splitting of cyclo[C(CH2CH3)(O)CHCHCHCH] into an ethylcyclopentadienyl ligand and atomic oxygen (all adsorbed) on the (110) face of molybdenum by rev-vdW-DF2 (remark: this method missed its lab check) => activation barrier from the adsorbed reactant 0.25 eV